Formula & Symmetry & Case & Functional & Remark & Result \\
\hline
TeSe$_{3}$O$_{8}$ & Ama2, no. 40 & - & MACE-MPA-0+D3(BJ) (machine-learned potential) & doubtful: the cell and its end members may not have kept one structure & formation energy referenced to the P42/mbc phases of SeO$_{2}$ and TeO$_{2}$ 3.430 meV per atom \\
Na$_{2}$TeBr$_{6}$ & Fm$\bar{3}$m, no. 225 & - & rSCAN & - & average volume per atom 33 Å3/atom \\
ScInCO & R-3m & - & MACE-MPA-0 (machine-learned potential) & - & heat of formation -1.1 eV per atom \\
zinc indium tin arsenide (ZnIn$_{2}$SnAs$_{4}$) & I$\bar{4}$2m, no. 121 & - & r²SCAN & - & density 5.510 g/cc; mean nearest-neighbour (NN) spacing 2.538 angstrom; cell parameter a 5.984 angstrom; c 12.01 angstrom; mean distance d$_{avg}$ of the 4 nearest atoms from the As site 2.596 angstrom \\
wolframite-type NiMoO$_{4}$ & - & under biaxial strain of -2% in the (010) plane & HSE12s & not the ground state & magnetization M 0.3 μB per atom \\
tungsten aluminum carbide (W$_{8}$AlC$_{3}$) & P422, no. 89 & - & GGA-PBEsol & - & incompressibility 316 GPa \\
tin tantalum niobium oxide (Sn$_{2}$TaNbO$_{7}$) & Cm, no. 8 & - & SevenNet-l3i5 (machine-learned potential) & - & G$_{Hill}$ 35.52 GPa; E$_{Hill}$ 92.05 GPa; max. Γ phonon freq. (computed cell) 763.1 cm-1; formation energy referenced to the C2/m phases of Sn$_{2}$Nb$_{2}$O$_{7}$ and Sn$_{2}$Ta$_{2}$O$_{7}$ 0.541 meV per atom; Poisson's ratio (Voigt–Reuss–Hill average) 0.296; longitudinal wave velocity of the polycrystalline aggregate 4.294 km/s \\
In$_{2}$Al$_{3}$As$_{2}$Sb$_{3}$ & R3m, no. 160 & lattice fixed to that of In$_{2}$Ga$_{3}$As$_{2}$Sb$_{3}$ & GGA-PBEsol & - & lowest zone-center optical phonon frequency (negative if imaginary) 29.49 cm-1 \\
Y$_{4}$AsBiSb$_{2}$ & Cmmm, no. 65 & - & MACE-MPA-0 (machine-learned potential) & without LO-TO splitting & highest optical phonon frequency at Γ 176 cm-1 \\
TiWS$_{2}$Te$_{2}$ & P$\bar{6}$m2, no. 187 & -2% uniaxial deformation along [11$\bar{2}$0] & HSEsol & doubtful: the cells may be in different spin or electronic states, so their differences needn't come from the stated change & magnetization M 0.0 μB per atom \\
Cd$_{4}$Al$_{2}$PNO$_{4}$ & Cm, no. 8 & - & r²SCAN & - & average volume per atom 15 Å3/atom \\
indium gallium aluminum arsenide (InGa$_{2}$Al$_{3}$As$_{6}$) & P3m1, no. 156 & under biaxial strain of +1.5% in the (0001) plane & PBEsol+D3(BJ) & - & strain energy 5.017 meV per atom; average in-plane stress (σ$_{xx}$ + σ$_{yy}$)/2 (tensile > 0) 2.292 GPa \\
SbSeCl & R3m, no. 160 & - & DD-PBE0 & - & computed band gap 1.4 eV \\
scandium indium yttrium nitride (Sc$_{2}$InYN$_{4}$) & Cmmm, no. 65 & - & r2SCAN+SOC & - & computed band gap 1.1 eV \\
potassium silver rhodium hydride (K$_{2}$AgRhH$_{6}$) & P$\bar{3}$m1, no. 164 & lattice fixed to that of Rb$_{2}$AgRhH$_{6}$ & r²SCAN & - & lowest zone-center optical phonon frequency (negative if imaginary) -36.06 cm-1 \\
Au4Pd3 & I4/mmm & on the lattice of Au4Cu3 & SevenNet-l3i5 (machine-learned potential) & - & lowest zone-center optical phonon frequency (negative if imaginary) 61.23 cm-1 \\
Na$_{2}$InAlSe$_{2}$S$_{2}$ & C2, no. 5 & - & DFT-LDA & - & hole conductivity effective mass (directional harmonic mean) 0.578 mₑ; formation energy referenced to the I$\bar{4}$ phases of Na$_{2}$InAlSe$_{4}$ and Na$_{2}$InAlS$_{4}$ 2.069 meV per atom \\
hafnium titanium nitride (HfTiN$_{2}$) & Pmmn, no. 59 & - & GGA-PBEsol & - & Debye temperature Θ$_{D}$ from the average sound velocity 634.0 K \\
calcium magnesium selenide (Ca$_{2}$MgSe$_{3}$) & P$\bar{3}$m1, no. 164 & - & PET-OMAD-S (machine-learned potential) & - & elastic tensor component C$_{44}$ 38.27 GPa; Poisson's ratio (Voigt–Reuss–Hill average) 0.240; longitudinal wave velocity of the polycrystalline aggregate 4.938 km/s; transverse wave speed c$_{T}$ in a polycrystalline solid 2.887 km/s; Debye temperature Θ$_{D}$ from the average sound velocity 332.9 K \\
Cu2PS4 & I-42m & +1.2% biaxial strain in the (001) plane & SevenNet-l3i5 (machine-learned potential) & - & lowest zone-center optical phonon frequency (negative if imaginary) 69.66 cm-1 \\
Ba2Sr2SSe3 & Pmmm & - & r2SCAN+D3(BJ)-ATM & - & average volume per atom 33 Å3/atom \\
zirconium sulfide (ZrS$_{2}$) & Pbca, no. 61 & - & SCAN+rVV10 & - & computed lowest direct band-gap energy E$_{dir}$ 1.319 eV \\
intermetallic LaAg$_{2}$Zn & R$\bar{3}$m, no. 166 & - & N12 & - & heat of formation -0.2 eV per atom \\
intermetallic CrCo$_{3}$ & Pm$\bar{3}$m, no. 221 & - & HSE & - & density of electronic states g(E) within roughly 0.4 eV on either side of the Fermi level 0.339 states/eV per atom; spin polarization P close to the Fermi level 2.24 %; maximum spin magnetic moment on a single atom 3.799 Bohr magnetons \\
magnesium nickel oxide (MgNi$_{2}$O$_{3}$) & C2/m, no. 12 & - & PBEsol+DMFT & - & computed band gap 4.5 eV \\
InSe & P-1 & - & DFT-LDA & - & average volume per atom 25 Å3/atom \\
Ti$_{4}$N$_{2}$PSe & P$\bar{6}$m2, no. 187 & - & vdW-DF3-opt2 & - & density of electronic states g(E) within roughly 0.2 eV on either side of the Fermi level 0.384 states/eV per atom \\
CaAu2Al & R-3m & - & MN12-L & - & density of electronic states g(E) within roughly 0.2 eV on either side of the Fermi level 0.440 states/eV per atom; ⟨v$_{F}$⟩ 7.843 10⁵ m/s \\
intermetallic HfNiRhIn & F$\bar{4}$3m, no. 216 & - & GGA-PBEsol & - & lowest zone-center optical phonon frequency (negative if imaginary) 124.7 cm-1 \\
Y6Zn3Al2Ga & Immm & - & GGA-PBEsol & - & density of electronic states g(E) within roughly 0.4 eV on either side of the Fermi level 0.642 states/eV per atom; G$_{Hill}$ 42.29 GPa; E$_{Hill}$ 105.5 GPa; max. Γ phonon freq. (computed cell) 259.9 cm-1; formation energy referenced to the Fm$\bar{3}$m phases of Y$_{2}$ZnAl and Y$_{2}$ZnGa -1.275 meV per atom; Poisson's ratio (Voigt–Reuss–Hill average) 0.247 \\
tantalum cobalt germanide (TaCoGe) & P4/nmm, no. 129 & - & GGA-PBEsol & - & heat of formation -0.4 eV per atom \\
Hg$_{3}$PClI$_{2}$ & Pm, no. 6 & - & GGA-PBEsol & - & m$_{e}$* 0.13 mₑ \\